DFT results

PBEsol predicts that the W$_{3}$Ge$_{2}$Si$_{4}$(001) surface in C2/m (18.0 Å thick layer) has a work function of 4.16 eV.
PBE gives a (100) thin film of nickel germanide (thickness of about 8 Å, with substitution of the outermost Ge by Si) a work function of 4.63 eV.
PBE gives the B27 titanium monosilicide(001) surface (5.0 Å thick layer) a work function of 4.31 eV.
PBE gives the PdNiBi$_{2}$(11-20) surface in P-3m1 (8.5 Å thick layer) a work function of 4.30 eV.
PBEsol gives the (110) surface of half-Heusler YNiBi in F-43m (6.8 Å film) (remark: doubtful) a work function of 3.73 eV.
r2SCAN gives the AgCuSn(001) surface in I4/mmm (18.9 Å thick layer) a work function of 4.45 eV.
LDA predicts that a sheet of GaAlO3 in R3m (2 layers) (remark: doubtful) has a work function of 8.71 eV.
When VO2 (P21/c) is measured, the work function is 4.81 eV. PBE gives the rutile vanadium dioxide(100) surface (11.5 Å thick layer) a work function of 5.81 eV.
SCAN gives V substituting for Mo in a sheet of MoSe2 (8.33% V) a work function of 5.60 eV.
PBEsol gives a neutral Ge vacancy (next to 2 S and 1 Se) in a sheet of Ge2SSe (32-atom cell) a work function of 5.05 eV.
r2SCAN predicts that a (110) thin film of MnCoAl$_{2}$ (thickness of about 8 Å, with substitution of the outermost Al by In) (remark: doubtful) has a work function of 4.27 eV.
PBE predicts that the (001) surface of TaW2Si6 in Fmmm (20.7 Å film) has a work function of 4.40 eV.